With PBEsol on HSE06 geometries, we obtain for the fluorine interstitial paired with the hydrogen interstitial in m-zirconium dioxide (charge -1, spin 1/2, about C1 symmetry, nucleus: Zr with 7 O at 2.11 to 2.30 Å and 1 H at 2.43 Å, with the most spin) (remark: not checked against measurements; this charge is never the stable one; the sign means little, as η is near 1) a quadrupole coupling eQVzz/h of ⁹¹Zr of 15.7 MHz.
Calculations on the hydrogen interstitial paired with the hydrogen interstitial in HZO (Pc, #7) (polar orthorhombic phase, Hf and Zr in alternate (001) planes, charge -1, spin 1/2, about C1 symmetry, nucleus: Zr with 7 O at 2.06 to 2.33 Å and 1 H at 2.22 Å, 3.71 Å from the atom with the most spin) with r2SCAN on HSE06 geometries (remark: not checked against measurements; this charge is never the stable one) yield a quadrupole coupling eQVzz/h of ⁹¹Zr of -19.0 MHz.